Within AM05, Ga$_{2}$InAsP$_{2}$ (No. 9) (remark: doubtful: it includes the strain energy of another functional's geometry) is found to have an energy of mixing from Ga3AsP2 and In3AsP2 in the Cc structure of 15.18 meV/atom.